Calculated properties

Calculations on Sc$_{2}$Hf$_{5}$O$_{13}$ in R3 with DFT (r2SCAN) yield a formation energy from the elements of -3.8 eV atom⁻¹.
With DFT (r2SCAN), we obtain for ZnBe$_{7}$O$_{8}$ in P$\bar{4}$2m a shear modulus of elasticity of 133 GPa and a Young's modulus E of 330 GPa.